Computed values

orthorhombic ordered Hf₀.₆Zr₀.₄N [No. 71] by DFT-PBEsol -> B_0 283 GPa
orthorhombic Si₅Ge₂CSn₂ [No. 44] by PET-MAD-S 1.6 (machine-learned potential) -> B_0 82 GPa
monoclinic YSc₄N₅ [No. 12] by PET-OMat-S+D3(BJ) (machine-learned potential) -> B_0 192 GPa
tetragonal BaCd₁₁ [No. 141] by SevenNet-0 (machine-learned potential) -> B_0 40 GPa
orthorhombic IrCo₂Al [No. 71] by PET-OMat-S (machine-learned potential) -> B_0 190 GPa
orthorhombic Hg₂ZnSTe₂ [No. 44] by DFT-PBEsol -> B_0 50 GPa
triclinic ordered Hf₀.₂₅Zr₀.₇₅O₂ [No. 1] by DFT-PBEsol -> B_0 212 GPa
orthorhombic Ga₂Al₃P₂As₃ [No. 44] by DFT-PBEsol -> B_0 77 GPa
orthorhombic Al₂GaN₃ [No. 36] by DFT-PBEsol -> B_0 197 GPa
monoclinic Cd₂V₂O₇ [No. 12] by DFT-PBE -> B_0 82 GPa
rhombohedral Zr₅C₂N₃ [No. 166] by PET-OMAD-S (machine-learned potential) -> B_0 230 GPa
orthorhombic NiPtGeSi [No. 31] by DFT-PBE -> B_0 143 GPa
tetragonal RuNiSi₂ [No. 123] by DFT-PBEsol -> B_0 239 GPa
rhombohedral In₄Al₄P₄Sb₃As [No. 160] by PET-MAD-S 1.6 (machine-learned potential) -> B_0 59 GPa
trigonal PbSbAsO₆ [No. 149] by DFT-PBE -> B_0 103 GPa
monoclinic InGaSSe [No. 8] by PET-MAD-S 1.6+D3(BJ) (machine-learned potential) -> B_0 32 GPa
orthorhombic Cd₂Hg₂S₃Se [No. 25] by DFT (LDA) -> B_0 62 GPa
YTaC2 [R-3m] by PET-OMAD-S (machine-learned potential) -> B_0 220 GPa
trigonal InAlPAs [No. 156] by DFT-r2SCAN -> B_0 71 GPa
monoclinic LaY₅Nb₂O₁₄ [No. 12] by SevenNet-0+D3(BJ) (machine-learned potential) -> B_0 137 GPa
perovskite MgGeO₃ by SevenNet-0 (machine-learned potential) -> B_0 186 GPa [lab value: bulk modulus = 229 GPa (perovskite)]
trigonal Ga₂AlP₂As [No. 156] by PET-OMAD-S (machine-learned potential) -> B_0 74 GPa
In2Ga3AlAs3P3 [Cm] by GFN1-xTB (tight binding) -> B_0 66 GPa
monoclinic Al₄AsPSb₂ [No. 8] by DFT-PBE -> B_0 60 GPa
trigonal CdZn₅S₃Se₃ [No. 156] by DFT-PBEsol -> B_0 68 GPa
tetragonal ordered Ta₀.₅Nb₀.₅Te₄ [No. 89] by DFT-PBE -> B_0 33 GPa
Ta2NbC3 [P-3m1] by SevenNet-0 (machine-learned potential) -> B_0 305 GPa
cubic SnTe by PET-MAD-S 1.6 (machine-learned potential) -> B_0 38 GPa [lab value: bulk modulus = 43.5 GPa (cubic, 300 K)]
monoclinic Y₂AgAuTi₄O₁₂ [No. 6] by DFT-PBEsol -> B_0 79 GPa
monoclinic Hf₃ZrS₅Se₃ [No. 6] by PET-MAD-S 1.6+D3(BJ) (machine-learned potential) -> B_0 35 GPa
TaNb [P21/m] by DFT-PBEsol -> B_0 197 GPa
orthorhombic Ir₂Co₃ [No. 71] by PET-OMat-S (machine-learned potential) -> B_0 200 GPa